DFT results

| crystal | symmetry | functional | a-axis lattice constant [Å] | b [Å] | lattice parameter c [Å] | density [g/cm3] | mean distance to the closest neighbouring atom [Å] | min. W–1NN distance [Å] |
|---|---|---|---|---|---|---|---|---|
| W3MoGeSi7 | Imm2, No. 44 | PBEsol | 4.551 | 9.104 | 7.867 | 9.341 | 2.588 | 2.587 |